YVO₄(100)/GdVO₄(100) heterojunction by r2SCAN+rVV10 with HSE06 band edges (remark: 4f levels left out) -> valence band offset Ev(YVO₄) − Ev(GdVO₄) 0.0175 eV, conduction band offset Ec(YVO₄) − Ec(GdVO₄) 0.0119 eV
FeGa₃(001) with a MgO(100) overlayer, fit 3 by r2SCAN+rVV10 -> W_sep 0.758 J m⁻², shortest interatomic distance across the interface 1.96 angstrom, interface dipole Δ -1.55 eV
NiSi2 on ZnS(001) by r2SCAN -> areal energy density of the interface 0.519 J m⁻²
P42/nmc ZrO2(100) on C2/c PrNbO4(010) by r2SCAN+rVV10 -> W_sep 1.62 J m⁻², shortest interatomic distance across the interface 2.21 angstrom, interface dipole Δ -0.215 eV